Simulation summary

We ran PBEsol on GdCuF6 (space group R-3m) and found that its magnetic moment is 1.1 Bohr magnetons per atom. When VSn₂Se₆ (space group C2/m, no. 12) (+2% [010] uniaxial strain) is calculated with vdW-DF-C09, the magnetic moment is 0.1 Bohr magnetons per atom. We ran r²SCAN on YNiGe (space group P6₃/mmc, no. 194) (cell parameters taken from LaNiGe) and found that its magnetic moment is 0.0 Bohr magnetons per atom. We ran PBEsol on CoMnF6 (space group R-3) and found that its magnetic moment is 0.0 Bohr magnetons per atom. We ran r²SCAN on NpGa₂ (space group Fd3̄m, no. 227) and found that its magnetic moment is 1.4 Bohr magnetons per atom. We ran r²SCAN on Mn₄CoAl₅ (space group P4/mmm, no. 123) (+1% (001) biaxial strain, out-of-plane dimension fixed) and found that its magnetic moment is 1.1 Bohr magnetons per atom. When RbErS₂ (space group R3̄m, no. 166) (6 GPa) is calculated with PBEsol, the magnetic moment is 0.8 Bohr magnetons per atom. We ran rVV10 on C₈H₂₈F₆N₂O₄V₂ (space group P1̄, no. 2) (2 GPa) and found that its magnetic moment is 0.0 Bohr magnetons per atom. When Ta3WFe2 (space group P4/mmm) is calculated with PBEsol, the magnetic moment is 0.2 Bohr magnetons per atom. When gamma-MnS (space group P6₃mc, no. 186) (FM configuration) is calculated with r²SCAN, the magnetic moment is 2.5 Bohr magnetons per atom. When D019 Ni₃In is calculated with HSE12s, the magnetic moment is 0.6 Bohr magnetons per atom. When Fe6GaCd (space group P4/mmm) is calculated with BEEF-vdW, the magnetic moment is 1.8 Bohr magnetons per atom. When Sc2ZrTiCo4 (space group P4/mmm) (+2.4% biaxial strain in the (100) plane) is calculated with BEEF-vdW, the magnetic moment is 0.3 Bohr magnetons per atom. When Hf₃VN (space group Pm3̄m, no. 221) (cell parameters taken from Hf₃TaN) is calculated with HSE06, the magnetic moment is 0.4 Bohr magnetons per atom. When RbMnSe2 (space group C2/c) is calculated with HSE06, the magnetic moment is 0.0 Bohr magnetons per atom. We ran HSE06 on IrNi₃Cu₄ (space group I4/mmm, no. 139) (15 GPa) and found that its magnetic moment is 0.3 Bohr magnetons per atom. We ran WC on UPd₂Sn₃ (space group P6/mmm, no. 191) (remark: not the ground state) and found that its magnetic moment is 0.5 Bohr magnetons per atom. We ran r²SCAN on TiMoCo3Pt3 (space group P-4m2) and found that its magnetic moment is 0.5 Bohr magnetons per atom. When CrRhNi₂ (space group F222, no. 22) (-2.4% (001) biaxial strain) is calculated with r²SCAN, the magnetic moment is 0.0 Bohr magnetons per atom. When Hf2VSe3Te3 (space group P3m1) (on the lattice of Hf2TaSe3Te3) is calculated with rev-vdW-DF2, the magnetic moment is 0.1 Bohr magnetons per atom. We ran SOGGA on BaCuMnSe₃ (space group P2₁/m, no. 11) and found that its magnetic moment is 0.7 Bohr magnetons per atom. We ran PBEsol+SOC on Fe₇Pt (space group I4/mmm, no. 139) and found that its magnetic moment is 2.4 Bohr magnetons per atom. When TiTaFePt (space group F4̄3m, no. 216) (cell parameters taken from TiTaFeCo) is calculated with BLYP, the magnetic moment is 0.3 Bohr magnetons per atom. When HfMnRhNi (space group P4̄2m, no. 111) is calculated with PBEsol, the magnetic moment is 1.0 Bohr magnetons per atom. When Pt₃Co₇ (space group Amm2, no. 38) is calculated with r²SCAN, the magnetic moment is 1.4 Bohr magnetons per atom. When NiNa₂Mn₂O₆ (space group R3, no. 146) is calculated with HSE06, the magnetic moment is 0.2 Bohr magnetons per atom. When Ca2FeN2 (space group C2/m) is calculated with MS0 (remark: not the ground state), the magnetic moment is 0.4 Bohr magnetons per atom. We ran rSCAN on VPd₃ (space group Pm3̄m, no. 221) (-1% (001) biaxial strain) (remark: doubtful: the cells may be in different spin or electronic states, so their differences needn't come from the stated change) and found that its magnetic moment is 0.3 Bohr magnetons per atom. We ran HSE06 on ScNi₂TaO₆ (space group R3, no. 146) and found that its magnetic moment is 0.0 Bohr magnetons per atom. We ran r2SCAN+rVV10 on CrCu₃ (space group I4/mmm, no. 139) (cell parameters taken from CrAl₃) and found that its magnetic moment is 0.0 Bohr magnetons per atom. We ran MS-B86bl on MnPd2Li (space group Fm-3m) and found that its magnetic moment is 1.2 Bohr magnetons per atom. We ran TM on Na2MnF6 (space group P-31m) (spins ferromagnetic) and found that its magnetic moment is 0.3 Bohr magnetons per atom.